The neutral Hf vacancy (site 2 of 4) in Hf4SSe3Te4 (space group Pm) (24-atom supercell, elemental reference states) was studied in r²SCAN+D3(BJ) (remark: doubtful: it includes the strain energy of another functional's geometry), where its defect formation energy equals 5.30 eV.
Within SevenNet-0 (machine-learned potential), the neutral In vacancy in Ni9In2Sb (space group P4/mmm) (48-atom supercell, elemental reference states) is found to have a defect formation energy of 2.20 eV.